compound & system & functional & remark & calculated average second-lowest impurity-band energy in the gap above the valence-band edge [eV] & calculated second-lowest gap impurity band minimum relative to the VBM [eV] & calculated E$_{top}$ of the second-lowest in-gap impurity band − E$_{VBM}$ [eV] & filling of the second-lowest dopant-induced band in the gap [%] & Os character of the second-lowest impurity band in the band gap [%] & Os-neighbor fraction of the second-lowest IB in the gap [%] \\
\hline
Os-doped 2H-WSe$_{2}$ (P63/mmc) with 4.17% of W sites substituted (6.7×10²⁰ cm⁻³) & bulk vdW solid, neutral dopant array, undoped-host lattice parameters from r2SCAN+rVV10, site point group mm2, SOC off & TASK on r²SCAN+rVV10 geometries & not checked against measurements & 1.42 & 1.23 & 1.52 & 0.0 & 26 & 11 \\